am-InGaZnO4, H atom (neighbours In at 1.81 Å (which has 3 O), In at 2.21 Å (5 O); nearest O at 2.70 and 2.77 Å) at an O vacancy holding one H (charge +1; as H on metal; the missing O was bonded to 3 In and 1 Zn; nearest metals In at 2.1 Å, In at 2.3 Å, In at 2.4 Å, Zn at 2.4 Å and Zn at 3.0 Å) | r²SCAN (remark: such values missed their lab check, which had only other elements; a learned potential made the glass) | C_Q (e²qQ/h) of ²H 0.049 MHz | η (EFG) 0.14